DFT results

We ran HSE06 ΔSCF on an Al atom (bonded to 4 O at 1.74 to 1.96 Å; 1.7 Å from the defect's centre; 3.4 Å into the amorphous Al2O3 from the interface) at an O vacancy (charge 0; 5.1 Å into the amorphous Al2O3 from the interface) in a stack of a-Al2O3 on a-InGaZn4O7 (remark: atoms' shifts narrowly missed their lab check; one small model of the interface; the frozen core made Al's shifts 12% off in test molecules) and found that its core-level Al 2p binding-energy shift (relative to the mean line inside the amorphous Al2O3 without the defect) is -1.02 eV. We ran DFT-r2SCAN on Ta in an interstitial position (Ta_{i}) in anatase titanium(IV) oxide (No. 141) and found that its distance from the Ta atom to its nearest neighbour, O (charge +5) is 1.86 Å and its distance from the Ta atom to its nearest neighbour, O (charge +3) is 2.00 Å. When Ag diffusing by the vacancy mechanism in hafnium(III) nitride (HfN) (No. 225) (replacing hafnium, with a hafnium-site vacancy as its partner) is calculated with PBEsol on r2SCAN geometries (remark: not checked against measurements; activation energies built on it missed their lab check), the migration barrier (in all three dimensions) is 3.66 eV and the top of the highest hop in which the guest moves (above the lowest guest-vacancy pair) is 0.48 eV. When the reaction O-H* + Hf(NMe2)4 → O-Hf(NMe2)3* + HNMe2 (Hf(NMe2)4 = tetrakis(dimethylamido)hafnium) at a full inhibitor layer of bis(dimethylamino)dimethylsilane (bound by SiMe2(NMe2)2 + H* → SiC4H12N* + C2H7N; 2.1 per nm²), less one molecule per cell, on amorphous SiO2 film surface with an areal OH density of 4.1/nm² (in-plane cell area 1.45 nm², pressure of the gas 10 Pa) is calculated with transition-state theory on rev-vdW-DF2//r2SCAN+rVV10 (remark: not checked against measurements; one patch of a glass that a learned potential made; the reference layer relaxed to a lower form; the slab has a lower form; with estimated vibrations), the Arrhenius activation energy of desorption of the gaseous product (250 °C) is 0.40 eV and the log10 of the rate constant of desorption of the gaseous product in s⁻¹ (250 °C) is 13.0. We ran PBEsol on r2SCAN+rVV10 geometries on a vacuum-separated Hf0.5Zr0.5O2 (001) slab containing 6 cation planes and constructed from the non-centrosymmetric orthorhombic structure (space group Pca2_1) (polar along c, alternating Hf/Zr cation planes, 26 Å² surface cell with 2 HCl added per face, faces named after the polarization direction as cut) (remark: not checked against measurements; the film left that phase as it relaxed, and what it became depends on the search) and found that its excess energy per surface area (mean of both faces, relative to the crystal and free HCl at 0 K) is -0.199 J/m² and its energy relative to the bulk monoclinic (P21/c) phase and free HCl at 0 K is 1.2 meV per cation. We ran r2SCAN ΔSCF on r2SCAN+rVV10 geometries on a C atom (in C5H15N2Si; bonded to 3 H and Si) of the adsorbed product of the step N-H* + SiMe2(NMe2)2 → N-SiMe(NMe2)2* + CH4 on Si3N4(0001) (β phase, NH2: 6.0 nm⁻², NH: 6.0 nm⁻²) (adsorption density 0.67 nm⁻²) (remark: not checked against measurements; the product may have lower forms) and found that its core-level C 1s binding-energy shift (relative to C bonded to 3 H and Si in gaseous SiMe2(NMe2)2) is -1.35 eV, its initial-state part of the C 1s shift (relative to C bonded to 3 H and Si in gaseous SiMe2(NMe2)2) is -0.37 eV and its final-state (screening) part of the C 1s shift (relative to C bonded to 3 H and Si in gaseous SiMe2(NMe2)2) is -0.98 eV. We ran ωB97M-V with measured sublimation enthalpies on the reaction Ru(cod)(CO)3(g) + 8 HCOOH(g) → Ru(s) + 19 CO(g) + 14 H2(g) (cod: 1,5-cyclooctadiene) (remark: this method missed its lab check) and found that its reaction enthalpy at 298 K is 13.88 eV. We ran LC-ωPBE-D3(BJ)/SMD//B3LYP-D4 on the aqueous SiH(SiH3)2-H + OH⁻ reaction (Si-H cleavage, Si cluster model) (explicit solvation by 2 further H2O, 1 mol dm⁻³ etchant, by an associative mechanism) (remark: this method missed its lab check; in ωB97M-V/SMD it lies below a neighboring minimum, so is no barrier from that side) and found that its Gibbs energy of the third transition state relative to the separated reactants (H transfer, 25 °C) is 51.6 kJ/mol.